Formula & Space group & Case & Theory & Remark & Result \\
\hline
Al$_2$BAs$_3$ & I$\bar{4}$m2, No. 119 & (100) slab, 5.6 Å film & HSE06 & - & calculated energy band gap 0.00 eV \\
Sr$_2$ScAu$_4$Ga$_3$ & P$\bar{4}$m2, No. 115 & neutral gold-on-gallium antisite defect (5-fold site), 30-atom cell & LDA & - & electronic density of states near the Fermi level (within about 0.4 eV) 0.545 states/eV per atom \\
YRu$_2$CP & Cmcm, No. 63 & (100) slab, 5.6 Å film & r²SCAN & - & electronic density of states near the Fermi level (within about 0.2 eV) 0.659 states/eV per atom \\
In2MnZr2S6 & C2/m & (010) surface, 5.4 Å film & r²SCAN+rVV10 & not the ground state & E$_{vac}$ − E$_{VBM}$ 4.80 eV \\
Lu$_2$CAt$_2$ & P$\bar{3}$m1, No. 164 & nanosheet, 1 layer & rVV10 & - & E$_{vac}$ − E$_{VBM}$ 4.37 eV \\
ScVO$_4$ & P2/c, No. 13 & neutral vanadium-on-scandium antisite defect, 48-atom cell & r²SCAN & - & net magnetic moment of the simulation cell (spin only) 2 μ_B; largest atomic spin magnetic moment 1.381 μ_B \\
Cd3STe2 & P3m1 & (11-20) surface, 8.9 Å film & HSE06 & - & calculated energy band gap 2.20 eV \\
K₂MnH₆ & Fm3̄m & substitutional Bi on the Mn site (Bi_Mn), on 1 of 4 sublattice sites & DD-RSH-CAM & doubtful: the run may have ended in a false, metastable or unconverged electronic or spin state & net magnetic moment of the simulation cell (spin only) 8 μ_B \\
Cd$_2$Hg$_4$Zn$_6$Te$_9$Se$_3$ & Fmm2, No. 42 & - & r²SCAN & - & hole conductivity effective mass (directional harmonic mean) 0.145 m_e; mixing enthalpy with respect to Pmm2 CdHg$_2$Zn$_3$Se$_6$ and Pmm2 CdHg$_2$Zn$_3$Te$_6$ 3.347 meV/atom \\
Mg$_2$PtSn & P4/mmm, No. 123 & (110) slab, 4.4 Å film & PBEsol & - & vacuum work function 3.93 eV \\
Ta$_4$AlC$_3$ MAX phase & - & - & r²SCAN & - & electronic density of states near the Fermi level (within about 0.4 eV) 0.299 states/eV per atom \\
Mg$_5$Ni & P$\bar{6}$2m, No. 189 & neutral magnesium-on-nickel antisite defect, 36-atom cell & HSE06 & - & electronic density of states near the Fermi level (within about 0.4 eV) 0.316 states/eV per atom \\
AuZn$_5$ & P$\bar{6}$2m, No. 189 & aluminum substitutional on zinc (next to 3 Au and 9 Zn), 6.67% Al & r²SCAN & - & electronic density of states near the Fermi level (within about 0.4 eV) 0.191 states/eV per atom \\
Sr$_2$PdIn$_2$Sn$_4$ & I4/mmm, No. 139 & - & r²SCAN+D3(BJ)-ATM & - & formation energy per atom -0.48 eV/atom \\
TaPbSeS & C2/m, No. 12 & - & PBEsol & - & electronic density of states near the Fermi level (within about 0.4 eV) 0.362 states/eV per atom; mixing enthalpy with respect to P63/mmc TaPbSe$_2$ and P63/mmc TaPbS$_2$ 4.782 meV/atom \\
CdSn5Se6 & C2/m & (010) surface, 18.8 Å film & TM & doubtful: it includes the strain energy of another functional's geometry & specific surface energy 0.41 J m⁻² \\
Y$_2$CrFe & R3m, No. 160 & manganese substitutional on chromium, 1 in 7 & HSEsol & - & electronic density of states near the Fermi level (within about 0.4 eV) 0.686 states/eV per atom \\
YFe$_4$Ge$_2$ & P4$_2$/mnm, No. 136 & (100) slab, 3.6 Å film & r²SCAN & - & calculated energy band gap 0.00 eV \\
YInSe$_3$ & R3c, No. 161 & neutral selenium vacancy, 30-atom cell & HSE06 & - & mean outward relaxation of the nearest neighbours around the defect -0.079 Å; largest atomic shift in the host crystal 0.949 Å \\
GdFe$_2$B$_2$ & I4/mmm, No. 139 & (100) slab, 3.6 Å film & HSE06 & doubtful: it includes the strain energy of another functional's geometry & specific surface energy 1.42 J m⁻² \\
Sc$_4$Pd$_5$Ag & P4/mmm, No. 123 & - & MS0 & - & electronic density of states near the Fermi level (within about 0.2 eV) 0.523 states/eV per atom \\
Sn$_4$GeS$_4$Se$_6$ & Cm, No. 8 & nanosheet, 2 layers & rVV10 & doubtful & electron effective mass m* 0.37 m_e \\
CaNi$_2$In$_2$ & I4/mmm, No. 139 & neutral calcium-on-nickel antisite defect, 25-atom cell & HSE06 & - & electronic density of states near the Fermi level (within about 0.4 eV) 0.460 states/eV per atom \\
Ca$_5$Zn$_4$Ga & P4/mmm, No. 123 & (101) slab, 10.6 Å film & LDA & - & vacuum work function 3.05 eV \\
BaGaF$_5$ & C2/c, No. 15 & - & r²SCAN & doubtful & hole conductivity effective mass (directional harmonic mean) 8.581 m_e \\
La$_4$InGa$_2$ & R$\bar{3}$m, No. 166 & - & r²SCAN+SOC & - & electronic density of states near the Fermi level (within about 0.4 eV) 0.890 states/eV per atom \\
Ba$_2$Y$_2$TeSe$_3$H$_2$ & Fmmm, No. 69 & - & HSE06 & - & calculated energy band gap 1.98 eV \\
BaLa2PdO5 & P4/mbm & In substituting for Pd, 1 in 4 & vdW-DF-cx+U & - & net magnetic moment of the simulation cell (spin only) 0.999 μ_B; largest atomic spin magnetic moment 0.608 μ_B \\
La$_2$Pd$_3$AuSb$_4$ & C222, No. 21 & silicon substitutional on antimony (site 2 of 3), 1 in 12 & SG4 & - & energy of substitution -0.23 eV \\
Y3Mn2Ni7 & C2/m & Co substituting for Mn, 1 in 6 & HSE06 & - & electronic density of states near the Fermi level (within about 0.4 eV) 0.393 states/eV per atom; spin polarisation near the Fermi level -20.73 %; net magnetic moment of the simulation cell (spin only) 24.18 μ_B; largest atomic spin magnetic moment 3.829 μ_B \\
AuCu$_4$Sn & F$\bar{4}$3m, No. 216 & silicon substitutional on tin, 1 in 4 & r²SCAN+SOC & - & electronic density of states near the Fermi level (within about 0.4 eV) 0.330 states/eV per atom \\
SiSe$_2$ & P2$_1$/c, No. 14 & iridium substitutional on silicon (site 2 of 2), 1 in 8 & r²SCAN+D3(BJ) & doubtful & net magnetic moment of the simulation cell (spin only) 1 μ_B \\